Computed values

crystal	symmetry	system	method	remark	result
trigonal CaSnF6	P312, trigonal	at 8 GPa	G0W0+BSE	-	binding energy E_bind of the lowest momentum-direct exciton 2.309 eV; lowest dipole-allowed exciton energy 7.792 eV; refractive index at 589 nm including excitonic effects 1.501
tetragonal Ta4NiCo	I422, tetragonal	+1.5% uniaxial strain along [001], other dimensions held	SevenNet-l3i5 (machine-learned potential)	without LO-TO splitting	highest Γ-point phonon frequency 253 1/cm